Simulation summary

compound, symmetry, experiment, functional, result
Pt1 Si1 Zr1, Pnma, -, PBEsol, mass per unit volume 10.84 g/cm^3; formation energy with respect to competing phases -122 meV/atom; density of states at the Fermi energy 0.11 per eV per atom
C1 F5 N1 O1 S1, P-1, -, r2SCAN+rVV10, mass per unit volume 2.55 g/cm^3; formation energy with respect to competing phases 264 meV/atom; cohesive energy per atom 3.88 eV per atom
Ga3 Rh4 Y1, R-3m, -, r2SCAN, mass per unit volume 9.77 g/cm^3; formation energy with respect to competing phases 23 meV/atom; cohesive energy per atom 5.09 eV per atom; density of states at the Fermi energy 0.24 per eV per atom
chalcopyrite ZnSiAs2, I-42d, density = 4.7 g/cm³ (chalcopyrite), r2SCAN, mass per unit volume 4.71 g/cm^3; formation energy with respect to competing phases -107 meV/atom; cohesive energy per atom 3.24 eV per atom
Cu16 Ni47 Pt1, I4/mmm, -, r2SCAN, mass per unit volume 9.55 g/cm^3; formation energy with respect to competing phases 61 meV/atom; cohesive energy per atom 4.43 eV per atom; density of states at the Fermi energy 0.82 per eV per atom
Cu8 Sn1, I4/mmm, -, PBEsol, mass per unit volume 9.32 g/cm^3; formation energy with respect to competing phases 30 meV/atom; density of states at the Fermi energy 0.30 per eV per atom
In1 Mg2 O6 Ta1, R3, -, r2SCAN, mass per unit volume 6.49 g/cm^3; formation energy with respect to competing phases 43 meV/atom; cohesive energy per atom 5.82 eV per atom
Gd1 Mg1, P4/mmm, "Gd1 Mg1 (CsCl type, Pm-3m): density = 5.442 g/cm³ (powder, 302 K, X-ray diffraction)", r2SCAN, mass per unit volume 5.33 g/cm^3; formation energy with respect to competing phases -6 meV/atom; cohesive energy per atom 2.96 eV per atom; density of states at the Fermi energy 0.72 per eV per atom
Gd7 La1 Mo12 O48, Cm, -, r2SCAN, mass per unit volume 4.40 g/cm^3; formation energy with respect to competing phases 12 meV/atom; cohesive energy per atom 6.16 eV per atom
Hf4 N8 Sc3, C2/m, -, r2SCAN+rVV10, mass per unit volume 8.83 g/cm^3; formation energy with respect to competing phases 84 meV/atom; cohesive energy per atom 7.22 eV per atom; density of states at the Fermi energy 0.11 per eV per atom
Ge, -, "density = 5.327 g/cm³ (298 K, given as specific gravity), cohesive energy = 377 kJ/mol (atomisation enthalpy)", r2SCAN+rVV10, mass per unit volume 5.34 g/cm^3; cohesive energy per atom 4.06 eV per atom
In1 Rb1 Te2, I4/mcm, -, r2SCAN, mass per unit volume 5.05 g/cm^3; formation energy with respect to competing phases -65 meV/atom; cohesive energy per atom 2.82 eV per atom
Mg2 S3 Zn1, Cc, -, r2SCAN, mass per unit volume 2.69 g/cm^3; formation energy with respect to competing phases 31 meV/atom; cohesive energy per atom 3.71 eV per atom
Al1 Fe6 Ga2, C2/m, -, r2SCAN, mass per unit volume 7.40 g/cm^3; formation energy with respect to competing phases 27 meV/atom; cohesive energy per atom 4.27 eV per atom; density of states at the Fermi energy 0.41 per eV per atom
Ba1 Sb2 Sn1, P21/m, -, r2SCAN+rVV10, mass per unit volume 6.04 g/cm^3; formation energy with respect to competing phases 16 meV/atom; cohesive energy per atom 3.49 eV per atom; density of states at the Fermi energy 0.04 per eV per atom
Fe2 Si2 Zr1, I4/mmm, -, r2SCAN, mass per unit volume 6.03 g/cm^3; formation energy with respect to competing phases -11 meV/atom; cohesive energy per atom 5.43 eV per atom; density of states at the Fermi energy 0.26 per eV per atom